compound & system & functional & remark & Zr-91 spin-dipolar hyperfine constant A$_{dip}$ (A∥ = A$_{iso}$ + 2A_dip) [MHz] \\
\hline
monoclinic zirconia & Al incorporated on the Zr sublattice neighboring an interstitial F atom, charge -1, spin 1/2, about C1 symmetry, nucleus: Zr with 8 O at 2.05 to 2.36 Å, 2.23 Å from the atom with the most spin & DD-PBE0 on HSE06 geometries & this charge is never the stable one; the isotropic part lacks core polarization & 0.39 \\